crystal & space group & case & functional & remark & result \\
\hline
Cs$_2$PdSeTe & Cm & arsenic substitutional on tellurium (AsTe), 1/7 substitution & r2SCAN+D3(BJ) & - & total spin magnetic moment of the cell 1 μ_B; max. atomic spin moment m$_s$ 0.316 μ_B \\
BaPbSn$_2$O$_6$ & Pmm2 & strontium substitutional on barium (SrBa), 1/4 substitution & r2SCAN+rVV10 & - & substitution energy E$_{sub}$ 0.1 eV \\
ZrSnS$_3$Se & Pmn2$_1$ & - & rMS-RPBEl & - & electron band mass 0.53 m_0 \\
lanthanum platinum bismuthide & P6$_3$mc & neutral platinum-site vacancy (VPt), 54-atom supercell, elemental reference states & r2SCAN meta-GGA & - & formation energy 0.8 eV \\
TiSn$_2$O$_6$ & P4$_2$/mnm & fluorine substitutional on oxygen (FO) (site 2 of 2), 1/24 substitution & r2SCAN+D3(BJ)-ATM & - & substitution energy E$_{sub}$ -0.1 eV \\
Pd$_{25}$Ge$_9$ & P-3 & platinum substitutional on palladium (PtPd) (next to 3 Ge and 9 Pd), 1/25 substitution & r2SCAN meta-GGA & - & substitution energy E$_{sub}$ 0.2 eV \\
Au4Ag5InSn2 & P3m1 & neutral Au vacancy (site 1 of 4), 48-atom cell & r2SCAN meta-GGA & - & average DOS within approximately ±0.4 eV of the Fermi level 0.303 states/eV per atom \\
Cs4IrO4 & C2/m & (010) surface, 13.3 Å film & r2SCAN meta-GGA & - & E$_{vac}$ − E$_{VBM}$ 2.8 eV \\
LaRhGe & I4$_1$md & (110) face, 4.6 Å thick film & DFT (PBEsol) & - & vacuum work function 3.1 eV \\
Zr$_3$Pd$_4$Sb$_4$ & P1 & neutral zirconium-site vacancy (VZr) (8-fold site), 33-atom supercell, elemental reference states & DFT (PBEsol) & - & formation energy 2.4 eV \\
La$_5$Co$_2$Te & Fmmm & selenium substitutional on tellurium (SeTe), 1/4 substitution & DFT-LDA & - & average DOS within approximately ±0.4 eV of the Fermi level 1.027 states/eV per atom \\
BaRhZn$_2$ & R3m & (11-20) face, 4.4 Å thick film & r2SCAN meta-GGA & - & average DOS within approximately ±0.2 eV of the Fermi level 0.364 states/eV per atom \\
WNi$_5$PtCu$_5$ & Cm & - & EAM (force field) & doubtful: it relaxed to a cell whose proportions differ from the given one's by over 8% & v$_t$ (polycrystal) 2.117 km s⁻¹; Θ$_D$ (elastic) 312.3 K \\
Ta$_2$W$_2$VC$_5$ & I4/mmm & neutral tungsten-site vacancy (v$_{W}$), 50-atom supercell, elemental reference states & r2SCAN+D3(BJ)-ATM & doubtful: it includes the strain energy of another functional's geometry & formation energy 0.9 eV \\
Rh2In3 & P-3m1 & (0001) surface, 10.9 Å film & DFT-LDA & doubtful: it includes the strain energy of another functional's geometry & E$_{surf}$ 1.2 J m-2 \\
Cd3ZnS2Se2 & Amm2 & (010) surface, 15.8 Å film & WC & - & E$_{vac}$ − E$_{VBM}$ 5.0 eV \\
Mg2Cd3S4Te & R3m & neutral Mg vacancy (next to 1 S and 3 Te), 40-atom cell, from the pure elements & HSE06 hybrid DFT & doubtful & formation energy 4.1 eV \\
SrCaZn$_2$As$_3$ & P-1 & neutral antisite zinc on the arsenic sublattice (ZnAs) (7-fold site), 28-atom supercell, elemental reference states & r2SCAN+SOC & doubtful: it includes the strain energy of another functional's geometry & formation energy 2.7 eV \\
TiRh2 & Pnma & (001) surface, 15.6 Å film & r2SCAN+SOC & - & average DOS within approximately ±0.2 eV of the Fermi level 0.637 states/eV per atom \\
InGa$_5$Se$_5$S & Cm & - & r2SCAN-L & - & harmonic average of the effective mass of holes over crystal directions 0.324 m_0 \\
Co2Ni7 & P-31m & (11-20) surface, 6.4 Å film & HSE06 hybrid DFT & - & theoretical band gap 0.0 eV \\
W$_6$Se$_3$S & Amm2 & - & rev-vdW-DF2 & - & average DOS within approximately ±0.4 eV of the Fermi level 0.787 states/eV per atom \\
TaAu$_5$ & C2/m & (110) face, 5.6 Å thick film & PET-OMAD-S (machine-learned potential) & - & E$_{surf}$ 1.5 J m-2 \\
MoSSe & Pmma & - & r2SCAN+rVV10 & doubtful: it includes the strain energy of another functional's geometry & ΔE$_f$ -0.9 eV/atom \\